Task: estimate the DFT (r2SCAN) result for YIr2B2 (Fddd).
Answer: calculated energy band gap 0.00 eV